Calculated properties

| compound | symmetry | case | method | remark | log10 of the vacancies per host atom needed to trap half of the O (100 °C) | log10 of the vacancies per host atom needed to trap half of the O (400 °C) | log10 of the vacancies per host atom needed to trap half of the O (800 °C) |
|---|---|---|---|---|---|---|---|
| Pd | Fm-3m | O trapped at a vacancy | DFT (r2SCAN) | not checked against measurements; run without spin, though r2SCAN would give the crystal moments | -11.3 | -6.7 | -4.5 |
| TiAl3 | I4/mmm | O trapped at a vacancy of Ti | DFT (r2SCAN) | not checked against measurements | -15.0 | -8.5 | -5.5 |
| Ti2AlC | P6_3/mmc | bound O–vacancy pair, with the vacancy on the Al site, | DFT (r2SCAN) | not checked against measurements | -8.3 | -5.0 | -3.5 |
| tungsten | Pm-3n | O at a vacancy trap site, most stable of the nonequivalent W vacancy sites | r2SCAN+rVV10 on rescaled r2SCAN geometries | not checked against measurements | -24.6 | -13.8 | -8.9 |
| silver | Fm-3m | O at a vacancy trap site | DFT (r2SCAN) | not checked against measurements | -6.9 | -4.4 | -3.3 |
| iridium | Fm-3m | O at a vacancy trap site | RPBE on rescaled r2SCAN geometries | not checked against measurements | -27.7 | -15.7 | -10.2 |
| Mo3Al | Pm-3n | O trapped at a vacancy of Mo | PBEsol on rescaled r2SCAN geometries | not checked against measurements | -30.7 | -17.2 | -11.0 |
| nickel monoaluminide | Pm-3m | bound O–vacancy pair, with the vacancy on the Al site, | RPBE on rescaled r2SCAN geometries | not checked against measurements; the lone vacancy reconstructs, with one Ni atom moved from its own site to a site of Al | -18.1 | -9.7 | -5.8 |
| Ni2Si | Pnma | O trapped at a vacancy of Ni, the lowest of the inequivalent Ni sites | PBEsol on rescaled r2SCAN geometries | not checked against measurements; includes the vacancy's move to another kind of site | -14.3 | -8.3 | -5.4 |
| TaN | P-62m | O trapped at a vacancy of Ta, the lowest of the inequivalent Ta sites | RPBE on rescaled r2SCAN geometries | not checked against measurements | -5.1 | -3.2 | -2.4 |
| Ru2Al3 | I4/mmm | bound O–vacancy pair, with the vacancy on the Ru site, | RPBE on rescaled r2SCAN geometries | not checked against measurements | -33.4 | -18.6 | -11.7 |
| platinum dialuminide | Fm-3m | bound O–vacancy pair, with the vacancy on the Al site, | PBEsol on rescaled r2SCAN geometries | not checked against measurements; a lower, broken-up form of the interstitial isn't counted | -15.3 | -8.6 | -5.5 |
| dititanium nitride | P4_2/mnm | bound O–vacancy pair, with the vacancy on the Ti site, | RPBE on rescaled r2SCAN geometries | not checked against measurements | -6.5 | -3.8 | -2.6 |
| osmium | P6_3/mmc | O at a vacancy trap site | DFT (r2SCAN) | not checked against measurements | -48.3 | -26.9 | -17.0 |
| rhodium aluminide | Pm-3m | bound O–vacancy pair, with the vacancy on the Rh site, | DFT (r2SCAN) | not checked against measurements | -32.9 | -18.5 | -11.9 |
| IrAl | Pm-3m | O trapped at a vacancy of Al | PBEsol on rescaled r2SCAN geometries | not checked against measurements; the real crystal is probably full of vacancies, unlike this ideal one | -11.5 | -6.9 | -4.7 |
| Cu | Fm-3m | O trapped at a vacancy | DFT (r2SCAN) | not checked against measurements | -13.5 | -8.0 | -5.5 |